DFT results

Compound; Case; Method; Remark; Adsorption energy E_ads (negative = exothermic) [eV]
BuNH2 adsorbed on amorphous SiO2 with 4.1 Si-CH3 per nm²; coverage 0.69 per nm², intact; HSE06-D3//r2SCAN+rVV10; "not checked against measurements; one small patch, and a learned potential made the glass"; -0.68